Simulation summary

[HSE06 + spin-orbit coupling] In0.875Ga0.125As/In0.25Al0.75As0.75Sb0.25 on In0.625Al0.375As(001): conduction band offset (In0.25Al0.75As0.75Sb0.25 relative to In0.875Ga0.125As) = 1.04 eV, valence band offset (In0.875Ga0.125As relative to In0.25Al0.75As0.75Sb0.25) = 0.130 eV, computed bandgap of In0.875Ga0.125As = 0.362 eV, computed bandgap of In0.25Al0.75As0.75Sb0.25 = 1.53 eV
[r2SCAN+rVV10 with HSE06 band edges] SnO2 (100) (P4_2/mnm) grown on Se (10-10) (P3_121): valence band offset (SnO2 relative to Se) = -2.77 eV, conduction band offset (SnO2 relative to Se) = -1.50 eV